Computed values

a-Ti0.61Ba0.39O1.61
functional: r2SCAN with HSE06's shift
remark: a learned potential made the glass
calculated Tauc band gap: 4.55 eV
refractive index at 633 nm: 2.017

a-Si0.71Al0.29OxNy (N/(N+O) = 0.4)
functional: r2SCAN with HSE06's shift
remark: a learned potential made the glass
calculated Tauc band gap: 5.28 eV
refractive index at 633 nm: 1.743

amorphous Zr58Ti42 oxide
functional: r2SCAN with HSE06's shift
remark: a learned potential made the glass
calculated Tauc band gap: 4.23 eV
refractive index at 633 nm: 2.314

amorphous Si64B36 oxide
functional: r2SCAN with HSE06's shift
remark: a learned potential made the glass
calculated Tauc band gap: 8.38 eV
refractive index at 633 nm: 1.455

a-Si0.71K0.29O1.565
functional: r2SCAN with HSE06's shift
remark: a learned potential made the glass
calculated Tauc band gap: 6.13 eV
refractive index at 633 nm: 1.468

amorphous As50Sn15Te35
functional: r2SCAN with HSE06's shift
remark: a learned potential made the glass; this method failed a lab check: Tauc gap, between like materials
calculated Tauc band gap: 0.457 eV

amorphous Si62Y22Al16 oxynitride with 25% N
functional: r2SCAN with HSE06's shift
remark: a learned potential made the glass
calculated Tauc band gap: 5.15 eV
refractive index at 633 nm: 1.775

a-Nb0.5La0.3Al0.2O2
functional: r2SCAN with HSE06's shift
remark: a learned potential made the glass
calculated Tauc band gap: 4.58 eV
refractive index at 633 nm: 2.047

a-Al0.45Si0.3Y0.25OxNy (N/(N+O) = 0.12)
functional: r2SCAN with HSE06's shift
remark: a learned potential made the glass
calculated Tauc band gap: 5.30 eV
refractive index at 633 nm: 1.766

a-Si0.55Al0.3B0.15OxNy (N/(N+O) = 0.47)
functional: r2SCAN with HSE06's shift
remark: a learned potential made the glass
calculated Tauc band gap: 5.19 eV
refractive index at 633 nm: 1.768

amorphous Sb19Ge14Te67
functional: r2SCAN with HSE06's shift
remark: a learned potential made the glass; this method failed a lab check: Tauc gap, between like materials
calculated Tauc band gap: 0.526 eV

amorphous Ta50Ti50 oxide
functional: r2SCAN with HSE06's shift
remark: a learned potential made the glass
calculated Tauc band gap: 4.16 eV
refractive index at 633 nm: 2.276

a-La0.5Pb0.39Hf0.11O1.36
functional: r2SCAN with HSE06's shift
remark: a learned potential made the glass
calculated Tauc band gap: 3.17 eV
refractive index at 633 nm: 2.227

amorphous Ge10Te70S20
functional: r2SCAN with HSE06's shift
remark: a learned potential made the glass; this method failed a lab check: Tauc gap, between like materials
calculated Tauc band gap: 0.604 eV

amorphous Sb50Ge20Se30
functional: r2SCAN with HSE06's shift
remark: a learned potential made the glass; this method failed a lab check: Tauc gap, between like materials
calculated Tauc band gap: 0.285 eV

a-La0.5Nb0.19Hf0.17Bi0.14O1.775
functional: r2SCAN with HSE06's shift
remark: a learned potential made the glass
calculated Tauc band gap: 4.16 eV
refractive index at 633 nm: 2.128

a-Si0.72Al0.28OxNy (N/(N+O) = 0.15)
functional: r2SCAN with HSE06's shift
remark: a learned potential made the glass
calculated Tauc band gap: 5.90 eV
refractive index at 633 nm: 1.589

a-P11S27Se62
functional: r2SCAN with HSE06's shift
remark: a learned potential made the glass; this method failed a lab check: Tauc gap, between like materials
calculated Tauc band gap: 1.72 eV

72ZrO2-28PbO glass (mol%)
functional: r2SCAN with HSE06's shift
remark: a learned potential made the glass
calculated Tauc band gap: 3.83 eV
refractive index at 633 nm: 2.237

amorphous Si15Ge5Te45Se35
functional: r2SCAN with HSE06's shift
remark: a learned potential made the glass; this method failed a lab check: Tauc gap, between like materials
calculated Tauc band gap: 1.02 eV

a-Te0.4Ge0.3Se0.3
functional: r2SCAN with HSE06's shift
remark: a learned potential made the glass; this method failed a lab check: Tauc gap, between like materials
calculated Tauc band gap: 0.729 eV

a-Ge5S60Se35
functional: r2SCAN with HSE06's shift
remark: a learned potential made the glass; this method failed a lab check: Tauc gap, between like materials
calculated Tauc band gap: 2.05 eV

a-Si0.7Al0.3OxNy (N/(N+O) = 0.3)
functional: r2SCAN with HSE06's shift
remark: a learned potential made the glass
calculated Tauc band gap: 5.60 eV
refractive index at 633 nm: 1.701

amorphous Sb31Si19Ga14Te36
functional: r2SCAN with HSE06's shift
remark: a learned potential made the glass; this method failed a lab check: Tauc gap, between like materials
calculated Tauc band gap: 0.629 eV

a-Si0.64Al0.2Ge0.16O1.9
functional: r2SCAN with HSE06's shift
remark: a learned potential made the glass
calculated Tauc band gap: 5.46 eV
refractive index at 633 nm: 1.511

a-Si0.8B0.2O1.9
functional: r2SCAN with HSE06's shift
remark: a learned potential made the glass
calculated Tauc band gap: 8.20 eV
refractive index at 633 nm: 1.464

a-Ge20Sb26Se54
functional: r2SCAN with HSE06's shift
remark: a learned potential made the glass; this method failed a lab check: Tauc gap, between like materials
calculated Tauc band gap: 1.07 eV

amorphous Si39Te33Se28
functional: r2SCAN with HSE06's shift
remark: a learned potential made the glass; this method failed a lab check: Tauc gap, between like materials
calculated Tauc band gap: 1.64 eV

amorphous Zr74La26 oxynitride with 50% N
functional: r2SCAN with HSE06's shift
remark: a learned potential made the glass
calculated Tauc band gap: 2.90 eV
refractive index at 633 nm: 2.570

a-Ge23S50Te27
functional: r2SCAN with HSE06's shift
remark: a learned potential made the glass; this method failed a lab check: Tauc gap, between like materials
calculated Tauc band gap: 1.22 eV

a-Zr0.51Ti0.32Hf0.17O2
functional: r2SCAN with HSE06's shift
remark: a learned potential made the glass
calculated Tauc band gap: 4.31 eV
refractive index at 633 nm: 2.230

amorphous Si53Mg30Al17 oxide
functional: r2SCAN with HSE06's shift
remark: a learned potential made the glass
calculated Tauc band gap: 6.19 eV
refractive index at 633 nm: 1.576